Within DFT (PBEsol), the IrRh3 (100) surface (#139) (7.6 Å thick) is found to have a work function Φ of 5.36 eV.
A thin film exposing the (11-20) face of LaIrAs2 (~10 Å thick, indexed on the ordered crystal's axes) was studied in DFT (PBEsol), where its work function Φ equals 3.83 eV.
the Ti2Ir3Sn2 (11-20) surface (#160) (4.4 Å thick) was studied in DFT (PBEsol), where its work function Φ equals 4.22 eV.
Within hybrid DFT (HSE06), the Zr3Ru2NiGa3 (10-10) surface (#189) (6.1 Å thick) is found to have a work function Φ of 3.64 eV.
The (100) surface of Be2SnSiP4 (I-4) (7.8 Å film) was studied in DFT (PBEsol), where its work function Φ equals 4.94 eV.
Within hybrid DFT (HSE06), the MgTaPt2 (110) surface (#123) (10.1 Å thick) is found to have a work function Φ of 4.50 eV.
the La2AlSi (010) surface (#38) (11.2 Å thick) was studied in DFT (r2SCAN), where its work function Φ equals 3.13 eV.
The (100) surface of WPt2Ni (I4/mmm) (5.7 Å film) was studied in MGGAC, where its work function Φ equals 5.32 eV.
the CrTi2ZrN4 (11-20) surface (#160) (7.6 Å thick) was studied in HISS (remark: doubtful: this k-mesh is coarse for a metal), where its work function Φ equals 2.96 eV.
Within PBEsol+D3(BJ), the (100) surface of Sr2As (I4/mmm) (9.5 Å film) is found to have a work function Φ of 2.36 eV.
Within DFT (r2SCAN), a thin film exposing the (0001) face of Ti3W4 (~13 Å slab cut parallel to {111} of the cubic parent structure, with Re occupying the outermost W sites) is found to have a work function Φ of 4.73 eV.
Within DFT (LDA), the Ca4PtAu (101) surface (#123) (16.2 Å thick) is found to have a work function Φ of 2.86 eV.